Computed values

Formula & System & Theory & Remark & Result \\
\hline
MoO₂Br₂* → MoOBr₂* + O* on Mo(110) already carrying 14.3 × 10¹⁴ Al adatoms/cm² & slab cell with a surface area of 1.12 nm² & harmonic transition-state theory on rev-vdW-DF2 & this method missed its lab check on clean surfaces' barriers; the barrier may be far too high, as the top wasn't joined to the reactant; no saddle, as the path falls straight to the products; may be too fast, as any rise to the separated fragments isn't counted & log10 of the reaction probability per incident gas molecule at 300 °C 0.0 \\
surface reaction Ru(CO)₅(ads) → Ru(CO)₄(ads) + CO(ads) on NH-covered Ru(0001) (7.5 NH per nm²) & slab cell with a surface area of 1.59 nm² & harmonic transition-state theory on r²SCAN+rVV10//rev-vdW-DF2 & the same calculation in rev-vdW-DF2 missed its lab check on clean surfaces' barriers; the layer has a lower arrangement that the search missed; any barrier to entering the layer is left out; may be too fast, as any rise to the separated fragments isn't counted & log10 of the unblocked reaction probability per gas-surface encounter at 300 °C (no blocking by the layer) 0.0 \\